Calculated properties

orthorhombic rubidium platinum selenide (Rb₂PtSe₂) in Immm, ε_biax = +2.4% in the (100) plane; B3LYP (remark: without LO-TO splitting); top optical phonon 202 cm⁻¹
L12 AlPt₃, +1.6% biaxial strain parallel to (110), zero out-of-plane strain; CHGNet 0.3.0 (machine-learned potential) (remark: without LO-TO splitting); top optical phonon 217 cm⁻¹